Simulation summary

## (100) La1 Pd2 Sb2 surface (space group P4/nmm, No. 129), thickness t = 7.0 Å
GGA-PBEsol results
surface energy: 0.9 J/m2

## (100) α-PbO2-type tin(IV) oxide surface (space group Pbcn, No. 60), thickness t = 9.5 Å
GGA-PBEsol results
surface energy: 1.7 J/m2